(tert-butylimido)tris(dimethylamido)tantalum adsorbed on clean W(110) (surface cell area 1.13 nm²) was studied in r2SCAN+rVV10, where its change in the cell's dipole moment on adsorption (positive if its positive end points outward) equals 1.08 e Å, its change in work function on adsorption equals -1.74 eV, its zero-point correction to the adsorption energy equals 0.02 eV and its harmonic entropy of adsorption (250 °C, 1 bar) equals -309 J/(mol K).
Within r2SCAN+rVV10, butanethiol adsorbed on low-cristobalite SiO2(101) carrying 4.9 single (non-geminal) silanols per nm² (surface cell area 1.63 nm²) is found to have a change in the cell's dipole moment on adsorption (positive if its positive end points outward) of 0.17 e Å, a zero-point correction to the adsorption energy of 0.05 eV and a harmonic entropy of adsorption (250 °C, 1 bar) of -179 J/(mol K).
Within r2SCAN+rVV10, dimethylbis(methylcyclopentadienyl)hafnium adsorbed on OH- and NH-terminated β-Si3N4(0001) (6.0 OH/nm², 6.0 NH/nm²) (surface cell area 1.50 nm²) (remark: the slab has a lower form) is found to have a change in the cell's dipole moment on adsorption (positive if its positive end points outward) of 0.50 e Å, a zero-point correction to the adsorption energy of 0.03 eV and a harmonic entropy of adsorption (250 °C, 1 bar) of -193 J/(mol K).
Within r2SCAN+rVV10, methoxo(methyl)bis(methylcyclopentadienyl)hafnium adsorbed on Si(100)-(2×1):H with one H per dimer atom (surface cell area 1.18 nm²) is found to have a change in the cell's dipole moment on adsorption (positive if its positive end points outward) of 0.31 e Å, a zero-point correction to the adsorption energy of 0.01 eV and a harmonic entropy of adsorption (250 °C, 1 bar) of -208 J/(mol K).
H2O adsorbed on a full inhibitor layer of bis(dimethylamino)dimethylsilane (bound by SiMe2(NMe2)2 + H* → SiC4H12N* + C2H7N; 1.7 per nm²) on amorphous HfO2 film surface with an areal OH density of 6.7/nm² (surface cell area 1.19 nm²) was studied in r2SCAN+rVV10 (remark: one patch of a glass that a learned potential made), where its change in the cell's dipole moment on adsorption (positive if its positive end points outward) equals -0.04 e Å, its zero-point correction to the adsorption energy equals 0.09 eV and its harmonic entropy of adsorption (250 °C, 1 bar) equals -137 J/(mol K).
Within r2SCAN+rVV10, H2 adsorbed on amorphous Ta2O5 with 4.7 OH per nm², carrying the product of O-H* + Ru(dmbd)(CO)3 → O-Ru(CO)3(dmbd·H)* (1.27 nm² cell) (remark: one patch of a glass that a learned potential made; the precursor's own reaction is doubtful; the slab has a lower form) is found to have a change in the cell's dipole moment on adsorption (positive if its positive end points outward) of -0.01 e Å, a zero-point correction to the adsorption energy of 0.05 eV and a harmonic entropy of adsorption (250 °C, 1 bar) of -70 J/(mol K).
(cyclopentadienyl)tris(dimethylamido)hafnium adsorbed on O-covered TiN(111) (1 ML O in the sites the next N layer would occupy), 1/3 of the O carrying H (surface cell area 0.93 nm²) was studied in r2SCAN+rVV10 (remark: crowded by its periodic images), where its change in the cell's dipole moment on adsorption (positive if its positive end points outward) equals 0.34 e Å, its change in work function on adsorption equals -0.66 eV, its zero-point correction to the adsorption energy equals 0.05 eV and its harmonic entropy of adsorption (250 °C, 1 bar) equals -258 J/(mol K).
(cyclopentadienyl)tris(dimethylamido)hafnium adsorbed on clean Mo(110) (surface cell area 1.12 nm²) was studied in r2SCAN+rVV10, where its change in the cell's dipole moment on adsorption (positive if its positive end points outward) equals 1.03 e Å, its change in work function on adsorption equals -1.71 eV, its zero-point correction to the adsorption energy equals 0.01 eV and its harmonic entropy of adsorption (250 °C, 1 bar) equals -296 J/(mol K).
3-hexyne adsorbed on clean Ru(0001) (surface cell area 1.01 nm²) was studied in r2SCAN+rVV10, where its change in the cell's dipole moment on adsorption (positive if its positive end points outward) equals 0.55 e Å, its change in work function on adsorption equals -0.99 eV, its zero-point correction to the adsorption energy equals -0.04 eV and its harmonic entropy of adsorption (250 °C, 1 bar) equals -203 J/(mol K).
Within r2SCAN+rVV10, tris(dimethylamino)(methyl)silane adsorbed on amorphous Al2O3 film surface with an areal OH density of 7.2/nm² (surface cell area 1.11 nm²) (remark: one patch of a glass that a learned potential made; the slab has a lower form) is found to have a change in the cell's dipole moment on adsorption (positive if its positive end points outward) of 0.65 e Å, a zero-point correction to the adsorption energy of 0.17 eV and a harmonic entropy of adsorption (250 °C, 1 bar) of -258 J/(mol K).
Within r2SCAN+rVV10, 3-hexyne adsorbed on clean Cu(111) (surface cell area 0.88 nm²) is found to have a change in the cell's dipole moment on adsorption (positive if its positive end points outward) of 0.46 e Å, a change in work function on adsorption of -0.95 eV, a zero-point correction to the adsorption energy of 0.00 eV and a harmonic entropy of adsorption (250 °C, 1 bar) of -201 J/(mol K).
Within r2SCAN+rVV10, MoCl5 adsorbed on Cu2O(100) with a bridging OH density of 5.6 nm⁻², as a model of the native oxide on Cu (surface cell area 1.43 nm²) (remark: an electron probably moves on adsorption; includes a rearrangement of the surface) is found to have a change in the cell's dipole moment on adsorption (positive if its positive end points outward) of -1.08 e Å, a zero-point correction to the adsorption energy of 0.00 eV and a harmonic entropy of adsorption (250 °C, 1 bar) of -184 J/(mol K).